According to HISS, a defect pair of a substitutional S impurity at the N site and a vacancy on the Ga sublattice (S_N–V_Ga) in gallium(III) nitride (net spin 1 μB at charge -1 and 0 μB at charge -2) (remark: this method missed its lab check) has a (-1/-2) CTL above the VBM of 2.34 eV and a (-1/-2) CTL below the CBM of 1.72 eV.